Simulation summary

SiCl4(ads) → SiCl3(ads) + Cl(ads) on iPr-amd-precovered (1.3 nm⁻²) Ni/Si-terminated NiSi(111), 1.54 nm² cell, iPr-amd: N,N'-diisopropylacetamidinate by rev-vdW-DF2 (remark: DFT didn't follow the whole path) => Cl–Si distance in the transition state, breaking bond 2.12 Å, imaginary frequency of the transition state (magnitude, rigid slab) 93 1/cm, Q_ads^TS (Bader, net) -0.32 e, zero-point energy correction to the forward activation energy -0.02 eV
reaction SiHCl3* → SiHCl2* + Cl* on Si-terminated MnP-type RhSi(011) (axes b < a < c) precovered with 3.8 CH2CHCH2 per nm², 1.58 nm² cell by rev-vdW-DF2 (remark: the layer has a lower arrangement that the search missed; the layer rearranges into a higher form than its reference, and a lower one may exist; the saddle is mainly another motion than the bond's breaking; further bonds break past the saddle) => Cl–Si distance in the transition state, breaking bond 2.08 Å, imaginary frequency of the transition state (magnitude, rigid slab) 89 1/cm, Q_ads^TS (Bader, net) -0.13 e, zero-point energy correction to the forward activation energy -0.05 eV
elementary step *SiH2Cl2 → *SiH2Cl + *Cl on Si-terminated C54-TiSi2(111) in the presence of 1.7 preadsorbed C6H6 per nm², 1.82 nm² cell by rev-vdW-DF2 (remark: the saddle has no imaginary mode on a rigid slab) => Cl–Si distance in the transition state, breaking bond 2.77 Å, Q_ads^TS (Bader, net) -0.82 e, zero-point energy correction to the forward activation energy 0.03 eV